Calculated properties

DFT (r2SCAN) gives La2Ir2O7 (space group Fd-3m) (remark: the magnetic order is undecided) a maximum local moment m_max of 0.35 Bohr magnetons, a saturation magnetization of 0.00 T, a modulus of the electron spin polarization P(EF) of 0.00 % and an energy of the lowest non-ferromagnetic order relative to the ferromagnetic state of -3 meV per magnetic atom. r2SCAN+rVV10 predicts that the (101) surface of strontium cadmium fluoride (Sr₂CdF₆) (space group No. 139) has a γ_surf of 0.63 J/m². evGW0 gives Cd₁₅Ga₁₆SnO₁₆N₁₆ (space group No. 1) a calculated Eg of 1.23 eV. r2SCAN+U+rVV10 predicts that Na5Fe6O12 (space group P-1) has a cell volume per atom of 10.9 A^3/atom. r2SCAN0 gives CaMg₁₅SnSi₇O₃₂ (space group No. 8) a cell volume per atom of 9.7 A^3/atom. HSE06, as a correction to r2SCAN+rVV10 predicts that the cupric fluoride (010) surface (space group No. 36) has a HSE06-calculated ionization energy (IE) of 10.37 eV and an electron affinity χ of the lowest-energy surface calculated with HSE06 of 5.45 eV. r2SCAN+rVV10 predicts that copper niobium molybdenum selenide (CuNbMo₂Se₆) (space group No. 193) has a mean surface energy of the equilibrium morphology of 0.75 J/m², a surface area fraction of the dominant form on the equilibrium crystal shape of 51 %, a flatness of the equilibrium crystal shape of 2.71, an elongation of the Wulff polyhedron of 1, a degree of sphericity of the equilibrium crystal habit of 0.80 and an energy of formation of a 5 nm nanocrystal of -0.580 eV/atom. r2SCAN+rVV10 gives Al₃SbBr₆ (space group No. 4) a cell volume per atom of 32.5 A^3/atom. DFT (r2SCAN) predicts that copper cobalt iodide (Cu₄CoI₅) (space group No. 1) has a B0 of 43 GPa. r2SCAN+D4 gives V₃Se₃I (space group No. 156) a formation energy of -0.95 eV/atom. r2SCAN+rVV10 gives HfIn₂SiTe (space group No. 129) a B0 of 59 GPa. r2SCAN+rVV10 gives AgMgZnAlTe₄ (space group No. 7) a calculated Eg of 2.15 eV. learned potential, on a structure that it relaxed and DFT didn't predicts that the H₄Si₃O₄ (100) surface (space group No. 4) has a H₂O adsorption energy from a machine learning potential (structure relaxed with that potential, not DFT) of -0.28 eV. DFT (PBEsol) gives LiY4AlSi2 (space group I4/mcm) a calculated density of 3.95 g/cm3, an energy above the convex hull of competing phases of 43 meV/atom and an electronic density of states at the Fermi level N(EF) of 0.79 per eV per atom. DFT (r2SCAN) predicts that tetragonal BaNi₂As₂ has a calculated density of 6.68 g/cm3, a cohesive energy of 4.16 eV/atom and an electronic density of states at the Fermi level N(EF) of 0.696 per eV per atom. hybrid DFT (HSE06) gives ThNp3O8 (space group Pm-3m) a calculated Eg of 3.04 eV. hybrid DFT (HSE06) predicts that CsCdZn₃Ga₃Al₂Te₃Se₉ (space group No. 1) has a calculated direct band gap of 2.72 eV and a calculated band-gap energy (incl. SOC) of 2.57 eV. DFT (r2SCAN) predicts that the BiSbSiO₆ (101̄1) surface (space group No. 149) has a γ_surf of 0.96 J/m². DD-r2SCANH with spin-orbit coupling predicts that lead titanium iodide (PbTiI₆) (space group No. 164) has a minimum direct energy gap less the fundamental gap with the dielectric-dependent hybrid DD-r²SCANH of 0.03 eV. DFT (r2SCAN) predicts that the (111) surface of titanium tantalum boride (TiTaB₃) (space group No. 63) has a γ_surf of 3.34 J/m². hybrid DFT (HSE06) gives MgMnO3 (space group R-3) a calculated direct band gap of 4.31 eV, a calculated density of 4.41 g/cm3 and an energy above the convex hull of competing phases of 3 meV/atom. DFT (r2SCAN) predicts that tin telluride (Sn₅Te₆) (space group No. 166) has a calculated density of 6.27 g/cm3, an energy above the convex hull of competing phases of -1 meV/atom, a cohesive energy of 2.97 eV/atom and an electronic density of states at the Fermi level N(EF) of 0.44 per eV per atom. hybrid DFT (HSE06) gives InGaTeSe (space group No. 187) a formation energy of -0.55 eV/atom. HSEsol predicts that Cu₂BeGeTe₄ (space group No. 82) has a formation energy of -0.27 eV/atom. DFT (r2SCAN) gives Ga₈Al₇Ge₂SiAs₁₄ (space group No. 42) a shear elastic modulus of 40 GPa and a Young's modulus (Y) of 101 GPa. DFT (r2SCAN) gives the (100) surface of gallium aluminum oxide (Ga₄Al₂O₉) (space group No. 12) a VBM depth below vacuum of 7.14 eV. DFT (r2SCAN) predicts that the Pd-Pt-Hg-Pb compound PdPtHgPb (space group No. 63) has a net magnetic moment μ of 0.00 μB per atom. DFT (r2SCAN) gives the (112̄2) surface of Ba-Ni-Bi compound Ba₅NiBi₃ (space group No. 193) an electron work function of 3.01 eV. DFT (PBEsol) gives titanium gallium tin carbide (Ti₁₂Ga₄Sn₃C₈) (space group No. 160) a calculated density of 5.82 g/cm3, an energy above the convex hull of competing phases of 97 meV/atom and an electronic density of states at the Fermi level N(EF) of 0.35 per eV per atom. DFT (r2SCAN) gives the La-Mg-Re compound La₂MgRe₃ (space group No. 194) a shear elastic modulus of 35 GPa and a Young's modulus (Y) of 96 GPa. DFT (r2SCAN) predicts that calcium ethanedioate (space group No. 53) has a calculated density of 1.95 g/cm3, an energy above the convex hull of competing phases of 70 meV/atom and a cohesive energy of 6.06 eV/atom. DFT (r2SCAN) predicts that the (110) surface of cobalt manganese nitride (CoMnN₂) (space group No. 122) has an electron work function of 4.69 eV.